{"compound": "an O vacancy near the interface of amorphous SiO2 on amorphous InGaZnO4", "system": "4.3 Å into the amorphous SiO2 from interface 2, at a site bonded to 2 Si", "method": "TASK", "remark": "one site in one model; includes a wider rearrangement of the stack; not converged with the cell's size; the same calculation in HSE06 missed its lab check", "+2/0 trap level above the valence band edge of amorphous InGaZnO₄ [eV]": 2.03}